Calculated properties

YPd₆Sb₄ in P-6m2, neutral point defect Xeᵢ, 33-atom cell, μi = μi(pure element) / r2SCAN+D3(BJ) (remark: doubtful: it includes the strain energy of another functional's geometry) / defect formation energy 5.35 eV
ReFeP, (010) film, about 8 Å thick / PBEsol / DOS near EF (about ±0.2 eV) 0.882 states/eV per atom / spin polarization near the Fermi level -18.38 % / max. atomic spin moment ms 1.602 μB
MgScPd₄Sn₂ in R-3m, neutral point defect V_Mg, 32-atom cell, μi = μi(pure element) / GAM (remark: doubtful: it includes the strain energy of another functional's geometry) / defect formation energy 1.95 eV
IrCo₃Te₈ in C2/m, atomically thin sheet, 2-layer / HSE06 / WF 5.27 eV
Mn₂V₂Cr₃Ru in Pmmm / PBEsol (remark: doubtful) / cell volume per atom 11.8 Å^3/atom
BaAgF₆(010) surface in C2/m, film thickness 7.7 Å / HSE06 (remark: doubtful) / WF 8.43 eV
Mg2YSi2 in P2/m, Sn substituting for Si, 1 in 12 / PET-MAD-S 1.6 (machine-learned potential) / substitutional energy 0.47 eV
La₂NSeF(010) surface in C2/m, film thickness 8.1 Å / vdW-DF3-opt1 / VBM depth below vacuum 4.15 eV